compound & space group & case & method & result \\
\hline
MoW$_3$Te$_8$ & No. 9 & - & HSE12s & electronic density of states near the Fermi level (within about 0.4 eV) 0.165 states/eV per atom \\
Hf$_3$Ta$_2$NbN$_6$ & No. 156 & - & DFT (r2SCAN) & electronic density of states near the Fermi level (within about 0.4 eV) 0.275 states/eV per atom \\
Fe$_2$Co$_5$Ni$_5$ & No. 12 & ε$_{biax}$ = +0.5% in the (010) plane & DFT (r2SCAN) & electronic density of states near the Fermi level (within about 0.4 eV) 0.811 states/eV per atom; near-E$_F$ spin polarization -67.07 %; largest on-site spin moment 2.998 Bohr magnetons \\
TiNb3S8 & P-3m1 & -3% biaxial strain in the (0001) plane & TPSS & electronic density of states near the Fermi level (within about 0.4 eV) 0.437 states/eV per atom \\
Hf$_4$CoP & No. 124 & - & optB88-vdW & electronic density of states near the Fermi level (within about 0.4 eV) 0.858 states/eV per atom \\
Hf$_3$Zr$_2$WN$_6$ & No. 156 & - & SOGGA11 & electronic density of states near the Fermi level (within about 0.4 eV) 0.357 states/eV per atom \\
Sn3Ge2Si & P3m1 & +1.5% biaxial strain in the (0001) plane, other dimensions held & DFT (r2SCAN) & electronic density of states near the Fermi level (within about 0.4 eV) 0.112 states/eV per atom; E$_{strained}$ − E$_{unstrained}$ 4.674 meV/atom; ⟨σ$_∥$⟩ (tension positive) 1.818 GPa \\
C14 YOs$_2$ & - & - & DFT-PBEsol & electronic density of states near the Fermi level (within about 0.4 eV) 0.931 states/eV per atom \\
Fe3B & I-42m & -2.4% biaxial strain in the (100) plane & HISS & electronic density of states near the Fermi level (within about 0.4 eV) 0.245 states/eV per atom; near-E$_F$ spin polarization -24.97 %; largest on-site spin moment 2.953 Bohr magnetons \\
Ni3ZnAg2Cu9 & Cm & - & HISS & electronic density of states near the Fermi level (within about 0.4 eV) 0.310 states/eV per atom \\
Ba$_3$La$_6$CoCu$_2$ & No. 163 & - & HSEsol & electronic density of states near the Fermi level (within about 0.4 eV) 1.288 states/eV per atom \\
WCo$_2$Pt & No. 139 & under 5 GPa & DFT-PBEsol & electronic density of states near the Fermi level (within about 0.4 eV) 1.057 states/eV per atom; largest on-site spin moment 0.678 Bohr magnetons \\